According to r2SCAN, RhPd2Cu (#123) has a fractional change in magnetic moment per fractional change in volume of 0.91 and a bulk modulus of elasticity of 192 GPa.

According to r2SCAN, Bi5Cu2O12 (#12) has a fractional change in magnetic moment per fractional change in volume of 0.12 and a bulk modulus of elasticity of 134 GPa.

According to r2SCAN, Mn3Fe (#139) has a fractional change in magnetic moment per fractional change in volume of 0.69 and a bulk modulus of elasticity of 101 GPa.

At the r2SCAN level, W4Fe3 (P6/mmm) shows a fractional change in magnetic moment per fractional change in volume of 1.99 and a bulk modulus of elasticity of 252 GPa.

At the r2SCAN+rVV10 level, Y8C3N (#166) shows a fractional change in magnetic moment per fractional change in volume of 1.62 and a bulk modulus of elasticity of 68.7 GPa.

According to r2SCAN, Zr5TiIn3 (#193) has a fractional change in magnetic moment per fractional change in volume of 1.43 and a bulk modulus of elasticity of 102 GPa.

According to r2SCAN, Ca3Ni8Cu (#166) has a fractional change in magnetic moment per fractional change in volume of 1.56 and a bulk modulus of elasticity of 111 GPa.

At the r2SCAN level, MnCoPd6 (#123) shows a fractional change in magnetic moment per fractional change in volume of 0.14 and a bulk modulus of elasticity of 171 GPa.

At the r2SCAN+U level, KNi(CO3)2 (R-3) shows a fractional change in magnetic moment per fractional change in volume of 0.63 and a bulk modulus of elasticity of 49.3 GPa.

At the r2SCAN level, CrRhAs2 (#31) shows a fractional change in magnetic moment per fractional change in volume of 1.08 and a bulk modulus of elasticity of 130 GPa.

At the r2SCAN+rVV10 level, MnRhAsO (#129) shows a fractional change in magnetic moment per fractional change in volume of 0.25 and a bulk modulus of elasticity of 76.4 GPa.

According to r2SCAN, Mg4Co2In5 (#10) has a fractional change in magnetic moment per fractional change in volume of 0.77 and a bulk modulus of elasticity of 54.5 GPa.

At the r2SCAN level, CaLa2Y (#166) shows a fractional change in magnetic moment per fractional change in volume of 2.91 and a bulk modulus of elasticity of 23.6 GPa.

According to r2SCAN, TiFe2Al5 (#139) has a fractional change in magnetic moment per fractional change in volume of 0.94 and a bulk modulus of elasticity of 124 GPa.

According to r2SCAN, TaCoRuAl (F-43m) has a fractional change in magnetic moment per fractional change in volume of 1.39 and a bulk modulus of elasticity of 227 GPa.

At the r2SCAN level, YNi4Pd8 (#139) shows a fractional change in magnetic moment per fractional change in volume of 0.71 and a bulk modulus of elasticity of 166 GPa.

According to r2SCAN, La2AlGe2 (#15) has a fractional change in magnetic moment per fractional change in volume of 1.01 and a bulk modulus of elasticity of 69.7 GPa.

At the r2SCAN level, ScZr4TiSi4 (#83) shows a fractional change in magnetic moment per fractional change in volume of 2.18 and a bulk modulus of elasticity of 131 GPa.

At the r2SCAN level, Ba2NbOS3 (#71) shows a fractional change in magnetic moment per fractional change in volume of 2.98 and a bulk modulus of elasticity of 72.2 GPa.

According to r2SCAN, Zr3Zn3Ga (Imm2) has a fractional change in magnetic moment per fractional change in volume of 4.12 and a bulk modulus of elasticity of 113 GPa.

At the r2SCAN level, Y2Ga3 (#63) shows a fractional change in magnetic moment per fractional change in volume of -1.93 and a bulk modulus of elasticity of 75.6 GPa.

At the r2SCAN+U level, pyroxmangite (MnSiO3) shows a fractional change in magnetic moment per fractional change in volume of 0.05 and a bulk modulus of elasticity of 96.6 GPa. Measurements on MnSiO3 (clinopyroxene P21/c) find a bulk modulus of 102 GPa.

At the r2SCAN level, La5Ge3S (#193) shows a fractional change in magnetic moment per fractional change in volume of 0.56 and a bulk modulus of elasticity of 59.4 GPa.

According to r2SCAN, HfNbZn4 (#216) has a fractional change in magnetic moment per fractional change in volume of 1.23 and a bulk modulus of elasticity of 135 GPa.